RPBE+D4 predicts that Cl migration in bulk Cu (remark: the same calculation in r2SCAN missed its lab check) has a Cl_Cu–V_Cu pair migration barrier of 1.14 eV.